Compound  Case  Method  Remark  Result
substrate-free ZrO2 film with a thickness of 6 cation layers, cut parallel to the (100) plane of the polar Pca21 crystal  polar axis along c, under +3% biaxial strain, clean surfaces  r2SCAN+rVV10  not checked against measurements; it may have no barrier to the lower form; only metastable  polar displacement at the film center normalized to the bulk value (along the bulk polar direction) 71 %; in-plane cation–anion polar displacement magnitude δ_∥ at the film center 0.194 angstrom; magnitude of the out-of-plane cation off-centering relative to the anions at the slab center 0.003 angstrom
substrate-free HfO2 film with a thickness of 5 cation layers, cut parallel to the (111) plane of the polar Pca21 crystal  bulk P along [001], H2O surface density of 2 per 45 Å² on each of the two faces  r2SCAN+rVV10  not checked against measurements  polar displacement at the film center normalized to the bulk value (along the bulk polar direction) 72 %; in-plane cation–anion polar displacement magnitude δ_∥ at the film center 0.208 angstrom; polar cation shift u_⊥ w.r.t. anions (film center, toward the + face) 0.063 angstrom
a free-standing (111) film of 3 cation layers cut from polar orthorhombic (Pca21) Hf0.5Zr0.5O2  polar axis c, Hf and Zr in alternate planes, with 4 × (O replaced by 2 F) on each face per 45 Å² cell  r2SCAN+rVV10  not checked against measurements; it may have no barrier to the lower form; only metastable  polar displacement at the film center normalized to the bulk value (along the bulk polar direction) 57 %; in-plane cation–anion polar displacement magnitude δ_∥ at the film center 0.173 angstrom; polar cation shift u_⊥ w.r.t. anions (film center, toward the + face) 0.054 angstrom